{"compound": "copper(II) sulfide", "space_group": "P6₃mc", "method": "r2SCAN", "mass density [g/cm3]": 4.602, "average nearest-neighbor distance ⟨dNN⟩ [Å]": 2.235, "lattice parameter along the a axis [Å]": 3.632, "unit cell dimension c [Å]": 24.16, "mean Cu-site bond distance (CN = 4) [Å]": 2.238, "experiment": "CuS (covellite, P63/mmc): density = 4.682 g/cm³ (X-ray)"}
{"compound": "AgAlTi", "space_group": "P6₃/mmc", "method": "r2SCAN", "mass density [g/cm3]": 6.137, "average nearest-neighbor distance ⟨dNN⟩ [Å]": 2.673, "lattice parameter along the a axis [Å]": 4.459, "unit cell dimension c [Å]": 5.742, "mean Ag-site bond distance (CN = 11) [Å]": 2.832}
{"compound": "Bi₃Pt₄SbSc₄", "space_group": "P4̄3m", "method": "r2SCAN", "mass density [g/cm3]": 10.53, "average nearest-neighbor distance ⟨dNN⟩ [Å]": 2.777, "lattice parameter along the a axis [Å]": 6.460, "Sb–neighbour distance averaged over the 4 closest atoms [Å]": 2.736, "Bi–neighbour distance averaged over the 4 closest atoms [Å]": 2.818}
{"compound": "C₃Si₆Sn", "space_group": "Cm", "method": "r2SCAN", "mass density [g/cm3]": 3.543, "average nearest-neighbor distance ⟨dNN⟩ [Å]": 1.924, "lattice parameter along the a axis [Å]": 11.69, "unit-cell edge length b [Å]": 3.447, "unit cell dimension c [Å]": 8.598, "β angle of the conventional unit cell [deg]": 119.0}
{"compound": "Cu₂VZn", "space_group": "P4/mmm", "method": "r2SCAN", "mass density [g/cm3]": 8.167, "average nearest-neighbor distance ⟨dNN⟩ [Å]": 2.572, "lattice parameter along the a axis [Å]": 2.572, "unit cell dimension c [Å]": 7.481, "mean Cu-site bond distance (CN = 14) [Å]": 2.745}
{"compound": "Ag₄BrCl₃", "space_group": "Amm2", "method": "PBEsol", "mass density [g/cm3]": 4.659, "average nearest-neighbor distance ⟨dNN⟩ [Å]": 2.536, "lattice parameter along the a axis [Å]": 4.307, "unit-cell edge length b [Å]": 9.933, "unit cell dimension c [Å]": 10.29, "Cl–neighbour distance averaged over the 4 closest atoms [Å]": 2.561}
{"compound": "Cd₂S₂SnTe", "space_group": "P3m1", "method": "r2SCAN", "mass density [g/cm3]": 6.139, "average nearest-neighbor distance ⟨dNN⟩ [Å]": 2.819, "lattice parameter along the a axis [Å]": 4.087, "unit cell dimension c [Å]": 10.01, "mean Cd-site bond distance (CN = 6) [Å]": 2.842}
{"compound": "mercury selenide", "space_group": "R3m", "method": "r2SCAN", "mass density [g/cm3]": 7.849, "average nearest-neighbor distance ⟨dNN⟩ [Å]": 2.677, "lattice parameter along the a axis [Å]": 4.374, "unit cell dimension c [Å]": 64.26, "mean Hg-site bond distance (CN = 4) [Å]": 2.678, "experiment": "HgSe (cubic, F-43m): density = 8.21 g/cm³ (298 K)"}
{"compound": "B₃CTi₄", "space_group": "Cm", "method": "r2SCAN", "mass density [g/cm3]": 4.807, "average nearest-neighbor distance ⟨dNN⟩ [Å]": 2.033, "lattice parameter along the a axis [Å]": 6.507, "unit-cell edge length b [Å]": 5.966, "unit cell dimension c [Å]": 4.502, "β angle of the conventional unit cell [deg]": 111.2}
{"compound": "CdMg3SeTe3", "space_group": "P3m1", "method": "HSE06", "mass density [g/cm3]": 4.168, "average nearest-neighbor distance ⟨dNN⟩ [Å]": 2.720, "lattice parameter along the a axis [Å]": 4.510, "unit cell dimension c [Å]": 14.64, "mean Cd-site bond distance (CN = 4) [Å]": 2.815}
{"compound": "CaPt₂SnTi", "space_group": "I4̄m2", "method": "r2SCAN", "mass density [g/cm3]": 9.593, "average nearest-neighbor distance ⟨dNN⟩ [Å]": 2.743, "lattice parameter along the a axis [Å]": 4.198, "unit cell dimension c [Å]": 11.72, "mean Sn-site bond distance (CN = 4) [Å]": 2.667}
{"compound": "Hf₂NTi", "space_group": "P6₃/mmc", "method": "r2SCAN", "mass density [g/cm3]": 10.75, "average nearest-neighbor distance ⟨dNN⟩ [Å]": 2.448, "lattice parameter along the a axis [Å]": 3.156, "unit cell dimension c [Å]": 15.00, "mean Ti-site bond distance (CN = 12) [Å]": 3.095}